Computed values

Compound & Symmetry & System & Method & Density of states within about 0.4 eV of the Fermi level [states/eV per atom] \\
\hline
CoNiAl12 & No. 2 & -1.2% [001] uniaxial strain & HSE06 & 0.305 \\